[DFT-r2SCAN] cubic Al (Fm3̄m, cubic), constant hydrostatic P = 4 GPa, tension ∥ [100], other σ_ij relaxed, σ and ε referenced to the state under P alone (remark: past the first instability in r2SCAN): [010] lateral strain at a longitudinal tensile strain of 20% = -3.7 %, [010] lateral strain at a longitudinal tensile strain of 22.5% = -3.9 %, [010] lateral strain at a longitudinal tensile strain of 25% = -4.1 %, [010] lateral strain at a longitudinal tensile strain of 27.5% = -4.3 %, [010] lateral strain at a longitudinal tensile strain of 30% = -4.5 %, [010] lateral strain at a longitudinal tensile strain of 32.5% = -4.7 %
[scalar-relativistic r2SCAN] an isolated pair of neutral Fe and Pt atoms, lowest electronic state found, spin-unrestricted: total spin squared ⟨S²⟩ at an interatomic distance of 0.7 Å = 2.08, total spin squared ⟨S²⟩ at an interatomic distance of 0.8 Å = 2.07, total spin squared ⟨S²⟩ at an interatomic distance of 0.9 Å = 2.07, total spin squared ⟨S²⟩ at an interatomic distance of 1 Å = 2.07, total spin squared ⟨S²⟩ at an interatomic distance of 1.1 Å = 2.06, total spin squared ⟨S²⟩ at an interatomic distance of 1.2 Å = 2.00
[LAK on r2SCAN geometries] a-GaZnO (Ga:Zn = 1:1), O atom (neighbours Ga at 1.91 Å (which has 4 O), Ga at 1.91 Å (4 O), Zn at 2.01 Å (3 O), Zn at 2.14 Å (4 O); 2.68 Å from the defect) at an O vacancy holding one H (charge +1; as H on metal; the missing O was bonded to 1 Ga and 3 Zn; nearest metals Zn at 1.7 Å, Zn at 1.8 Å, Zn at 2.6 Å, Ga at 3.2 Å and Ga at 3.2 Å) (remark: such values missed their lab check; a learned potential made the glass; includes a lasting rearrangement of the glass): ¹⁷O QCC (C_Q) = 2.55 MHz, EFG asymmetry parameter η = 0.84
[LAK on r2SCAN geometries] amorphous oxide with a metal composition of In:Ga:Zn = 1:2:1, O atom (bonded to 2 Ga and 1 Zn; 3.11 Å from the defect) at an O vacancy (charge 0; the missing O was bonded to 3 Ga; nearest metals Ga at 1.6 Å, Ga at 1.6 Å, Ga at 2.4 Å, Ga at 3.2 Å and Zn at 3.4 Å) (remark: such values missed their lab check; a learned potential made the glass): ¹⁷O QCC (C_Q) = 5.14 MHz
[DD-r2SCAN] alpha-quartz SiO₂, Na interstitial defect (Naᵢ), total magnetic moment 1 μB for q = 0 and 0 μB for q = -1, metastable configuration at q = -1 (remark: one charge is never the lowest (negative U); one vibration describes it poorly; such values missed their lab check): Huang–Rhys factor on the q = 0 potential energy surface, starting from the q = -1 structure = 97, effective vibrational energy ħΩ of the charge 0 state along the 0/-1 configuration coordinate = 36 meV, Huang–Rhys factor on the q = -1 potential energy surface, starting from the q = 0 structure = 36, effective vibrational energy ħΩ of the charge -1 state along the 0/-1 configuration coordinate = 52 meV, 0 K emission peak width (FWHM) for capture of a VBM hole by the -1 charge state = 0.62 eV
[ωB97M-V without VV10//ωB97X-D3(BJ)] gaseous Mg(NEtMe)(OH), name: (ethylmethylamido)(hydroxo)magnesium: μ = 0.69 D
[r2SCAN+rVV10] clean AlN(0001)-2×2 with Al adatoms, reaction Al(CH3)3(g) → Al(CH3)2* + CH3* (dissociative adsorption; Al(CH3)2 goes to the Al rest atom and CH3 to the Al adatom) at an adatom and the nearest rest atom (bare Al and bare Al), 1.00 nm² cell: length of the new Al-Al bond in the product = 2.99 Å, equilibrium length of the product's newly created C-Al bond = 1.97 Å
[LAK on r2SCAN geometries] amorphous oxide with a metal composition of In:Ga:Zn = 1:1:2, O atom (bonded to 2 In and 2 Zn at 1.84 to 2.12 Å), defect-free quenched configuration #2 (remark: such values missed their lab check; a learned potential made the glass): ¹⁷O QCC (C_Q) = 2.12 MHz
[HSE06 on r2SCAN geometries] amorphous InGaZnO₄, O atom (bonded to 2 In and 1 Ga; 2.79 Å from the defect) at an O vacancy (charge 0; the missing O was bonded to 2 Ga and 1 Zn; nearest metals Ga at 1.4 Å, Ga at 1.5 Å, Zn at 2.8 Å, In at 2.9 Å and In at 3.4 Å) (remark: such values missed their lab check; a learned potential made the glass; includes a lasting rearrangement of the glass): ¹⁷O QCC (C_Q) = 5.18 MHz
[r2SCAN-D4//ωB97X-D3(BJ)] gaseous SiMe(OEt), name: ethoxo(methyl)silicon (remark: not checked against measurements): vertical ionization energy = 8.02 eV, ionization energy (adiabatic) = 7.54 eV
[DFT (LDA)] wurtzite ZnO with La on 4.17% of the cation sites and compensating vacancies on 2.08% of the cation sites, stress-free, one quasi-random Zn45La2O48 cell (remark: not checked against measurements): open-circuit longitudinal sound velocity along the c axis = 6.14 km/s
[PBEsol ΔSCF on r2SCAN+rVV10 geometries] amorphous Al₂O₃ bearing 7.2 OH groups per square nanometer, Hf atom (bonded to 4 I, and to 3 O of the surface) of intact adsorbed HfI4, at a coverage of 0.90/nm² (remark: its lab check passed, but had no case like this; one small patch, and a learned potential made the glass; the surface is metastable, as it has a lower form; its calibration, in a metal, may not carry over; a bond of the surface opens; less sure for a transition metal in a compound): Hf 4f7/2 core-level binding energy (CLBE, from the surface's pre-adsorption vacuum level, aligned to one measured peak) = 21.42 eV
[r2SCAN-D4/SMD//B3LYP-D4 with 12 explicit outer waters] the aqueous equilibrium [In(H2O)6]³⁺ + N2H4 ⇌ [In(N2H5)(OH)(H2O)4]³⁺ + H2O, ligand, in any protonation state: hydrazine (remark: the same calculation in ωB97M-V/SMD missed its lab check; the method's mean absolute error on like measurements is 1.9 log units): log K for binding at 25 °C = 1.8
[harmonic transition-state theory on rev-vdW-DF2] CF₃C(O)₂CC(CF₃)O* → CF₃C(O)CC(CF₃)O* + O* on Rh(211) (remark: this method missed its lab check on barriers): decadic logarithm of the forward rate coefficient in s⁻¹ at 200 °C = 9.5, decadic logarithm of the forward rate coefficient in s⁻¹ at 300 °C = 10.2, decadic logarithm of the forward rate coefficient in s⁻¹ at 400 °C = 10.7, 300 °C reverse rate constant per site at unit coverages, log10(k/s⁻¹) = 3.5
[ωB97M-V/SMD//B3LYP-D4] aqueous cleavage of the Si-N bond of Si(OSi(OH)3)(OH)2-NHSiH3 (a cluster model of nitride with silica on it) by H3PO4, 3 added explicit waters, c(etchant) = 1 mol/L, along the associative path (remark: this method missed its lab check): ΔE_elec of the reactant complex vs. separated reactants = -66.9 kJ/mol, ΔE_elec of TS1 (Si-O formation) vs. separated reactants = -53.4 kJ/mol, E_el(adduct intermediate) − E_el(separated reactants) = -93.0 kJ/mol, ΔE(TS2, Si–N cleavage) relative to separated reactants = -77.0 kJ/mol, relative electronic energy of the product complex (separated reactants set to zero) = -125.0 kJ/mol
[rev-vdW-DF2//r2SCAN+rVV10] clean (112̄0) GaN, reaction GeH4(g) → GeH3* + H* (dissociative adsorption; GeH3 goes to the Ga atom and H to the N atom) at two bonded surface atoms (bare Ga and bare N), computational cell spanning 1.14 nm^2 (remark: not checked against measurements): reactant adsorption energy (negative if bound) = -0.44 eV, relative energy of the product (non-interacting reactants taken as zero) = -1.56 eV
[a collision-limit estimate on r2SCAN-D4//PBE0-D3(BJ)] gas-phase reaction [GaI]2 → 2 GaI (remark: not checked against measurements): upper-bound log10 k(p→∞) at 200 °C, with k in s⁻¹ = 8.4, upper-bound log10 k(p→∞) at 300 °C, with k in s⁻¹ = 9.7, upper-bound log10 k(p→∞) at 400 °C, with k in s⁻¹ = 10.7
[PBE0-D3(BJ)] gas-phase reaction SbH2(OiPr) → SbH + iPrOH (remark: not checked against measurements; the products need a change of spin): single-step barrier height in enthalpy at 298 K = 183.0 kJ/mol, entropy change from reactants to transition state at 298 K and 1 bar, one step = -2 J/(mol K)
[r2SCAN+rVV10 with HSE06 band edges] 2H-WS2 (P63/mmc), K on W's site, in the growth that favours it most, with chemical potentials relative to the elements of -2.6 eV for K and -2.74 eV for W (remark: a lower state may be missing; not checked against measurements): formation energy at the VBM for charge state -3 = 9.63 eV
[r2SCAN+rVV10] a 3-atom Rh cluster on Si0.5Ge0.5(100)-(2×1), with one H on each dimer atom, lowest form found, including any reaction with the surface (remark: this method missed its lab check; an atom lies within the surface; it reacts with the surface, and a lower structure may well be missing): cluster binding energy per atom vs. separated adatoms on the surface (positive = bound) = 0.26 eV, energy per metal atom referenced to the bulk phase of the metal = 0.83 eV, binding energy per atom relative to free atoms (positive = bound) = 4.96 eV
[RPBE-D3//r2SCAN+rVV10] SiH2(NHtBu)2 adsorbed on bare rutile SnO2(110), molecular adsorption, coverage 0.58 nm⁻² (remark: not checked against measurements; depends on the slab's thickness; at best metastable, as a reacted form is lower in r2SCAN+rVV10): energy of adsorption, negative when adsorption is favorable = -1.97 eV
[r2SCAN+rVV10] perovskite (SrTiO₃)_8 containing 4 substitutional Ca at Sr positions, one quasi-random cell, (001) film at +1% biaxial strain, space group Pm (remark: not checked against measurements; for one orientation of the dopants): theoretical E_gap = 2.52 eV
[DD-r2SCAN] 3C-SiC (F4̄3m, cubic), B-for-C substitution (BC), most stable configuration of each charge state (remark: not checked against measurements): lowest principal value of the force dipole tensor at defect charge q = 0 (positive when it dilates the crystal) = 2.0 eV, middle principal value of the elastic dipole tensor P_ij at q = 0 (positive = expands the crystal) = 9.8 eV, highest principal component of the elastic dipole tensor, P_max (charge state 0, positive for expansion of the host) = 9.8 eV
[B3LYP-D4/C-PCM] the fourth transition state in the aqueous cleavage of the Ge-O bond of Ge(OH)3-OGe(OH)3 (a cluster model of GeO2) by NH3, 3 further explicit waters, etchant at 1 mol/L, associative path; at this point: Ge-O breaks: germanium–oxygen separation along the bond to the leaving group = 2.624 Å, imag. freq. (abs. value) = 45 cm⁻¹